First-principles data

cubic Ba2YAmO6 (Fm-3m); r²SCAN shifted to the HSE06 gap; refractive index at long wavelengths 2.06; electronic permittivity 4.24; refractive index at 589 nm 2.12; Abbe number 24; onset of direct absorption at 1 per μm 3.43 eV; calculated onset above band gap 0.14 eV
monoclinic C10H10CdCl2N2S2 (C2/c); r²SCAN+rVV10 shifted to the HSE06 gap; refractive index at long wavelengths 1.89; electronic permittivity 3.57; refractive index at 589 nm 1.97; birefringence at long wavelengths 0.395; birefringence at 589 nm 0.484; Abbe number 13
monoclinic K4V2S7 (C2/m); r²SCAN+rVV10 shifted to the HSE06 gap; refractive index at long wavelengths 2.38; electronic permittivity 5.68; refractive index at 589 nm 3.34; birefringence at long wavelengths 0.156; birefringence at 589 nm 1.420; onset of direct absorption at 1 per μm 1.85 eV
tetragonal Tl2BeSiTe4 (I-42m); r²SCAN shifted to the HSE06 gap + SOC; refractive index at long wavelengths 3.44; electronic permittivity 11.8; refractive index at 589 nm 3.95; birefringence at long wavelengths 0.101; birefringence at 589 nm 0.769; onset of direct absorption at 1 per μm 0.99 eV